First-principles data

## VTaO2Se2 (Cmmm)
DFT (r2SCAN) results
calculated band gap: 0.00 eV